Calculated properties

| Formula | Space group | System | Theory | Remark | Result |
|---|---|---|---|---|---|
| Cu3SnS4 | Pmm2, #25 | - | r2SCAN+rVV10 | - | E_form -0.4 eV per atom |
| MnZn2As2 | P-3m1, #164 | - | r²SCAN | - | volume per atom 19 Å^3/atom |
| ZnNi2O4 | I41/amd, #141 | - | r2SCAN+U | the magnetic order is undecided | maximum atomic magnetic moment μ_max 0.99 μB; magnetisation μ0M 0.34 T; lowest energy among non-FM spin configurations, referenced to FM 2 meV per magnetic atom |
| In3N | Cmc21, #36 | - | r²SCAN | - | volume per atom 22 Å^3/atom |
| HoY3Cu4Ge4 | P63mc, #186 | - | r2SCAN+rVV10 | - | E_form -0.8 eV per atom |
| chalcopyrite CuAlSe2 | - | - | AFQMC on cohesion (against r2SCAN) | - | auxiliary-field quantum Monte Carlo correction to the cohesive energy 0.04 eV per atom |
| ZrAg4As3 | Pm, #6 | - | r2SCAN+rVV10 | - | net spin moment 0.0 μB/atom |
| Ba3LaTiV3O12 | R-3m, #166 | - | r²SCAN | the magnetic order is undecided | maximum atomic magnetic moment μ_max 1.24 μB; magnetisation μ0M 0.19 T; abs(P(EF)) 100 %; lowest energy among non-FM spin configurations, referenced to FM 1 meV per magnetic atom |
| InSbO3 | Pccn, #56 | - | r2SCAN+rVV10 | - | ρ 6.62 g/cc; decomposition energy (negative if stable) 44 meV per atom; E_coh 4.43 eV per atom |
| Ca4MgPdSi2 | I4/mcm, #140 | (411) surface | r²SCAN | - | electron work function 2.9 eV |
| cubic Cs2SnBr6 | - | - | r2SCAN+rVV10 | - | volume per atom 35 Å^3/atom |
| SrCrSnAs2 | Pbcm, #57 | - | r²SCAN | the magnetic order is undecided | net spin moment 0.6 μB/atom |
| Fe9V3O16 | P1, #1 | - | r2SCAN+U | the magnetic order is undecided | maximum atomic magnetic moment μ_max 3.71 μB; magnetisation μ0M 0.81 T; lowest energy among non-FM spin configurations, referenced to FM -88.4 meV per magnetic atom |
| Sr3La3Al3Ti2ReO18 | P-1, #2 | - | HSE06 | - | theoretical bandgap 1.8 eV |
| Mn13O16(PO4)2 | I4122 | - | r2SCAN+U | - | net spin moment 1.4 μB/atom |
| CoTcO3 | R32, #155 | - | r²SCAN | - | ρ 6.42 g/cc; decomposition energy (negative if stable) 64 meV per atom; E_coh 5.30 eV per atom |
| BaSr2Mn4Hg2As4 | I4/mmm, #139 | - | r²SCAN | - | modulus of rigidity 22 GPa; Young's modulus (Y) 57 GPa |
| K2SrTc2O5F2 | I4/mmm | - | r²SCAN | - | maximum atomic magnetic moment μ_max 1.41 μB; magnetisation μ0M 0.00 T; lowest energy among non-FM spin configurations, referenced to FM -432 meV per magnetic atom |
| TaRh6Sb | Pmmn, #59 | - | r²SCAN | - | E_form -0.4 eV per atom |
| InAlTe3 | Cc | - | r²SCAN | - | modulus of rigidity 14 GPa; Young's modulus (Y) 36 GPa |
| Ti3Ni2B6 | Cmmm | - | r²SCAN | - | modulus of rigidity 138 GPa; Young's modulus (Y) 344 GPa |
| Ta3AgSi | C2 | - | r²SCAN | - | ρ 13.19 g/cc; decomposition energy (negative if stable) 127 meV per atom; E_coh 6.54 eV per atom; electronic DOS g(EF) 0.50 per eV per atom |
| Zr6MnRu3Al2O2 | R-3m, #166 | (10-14) surface | r²SCAN | - | surface energy per unit area 2.0 J/m2 |
| Mn2Ni3Ga | P63/mmc, #194 | double counting: fixed, bands: r2scan, kelvin: 600 | r2SCAN+DMFT at 600 K with a fixed double counting, paramagnetic | - | paramagnetic DMFT band gap 0.0 eV; maximum persistent local moment μ_loc (one Cartesian component, paramagnetic DMFT) 3.67 μB; highest DMFT-calculated instantaneous local moment along the quantization axis 3.81 μB |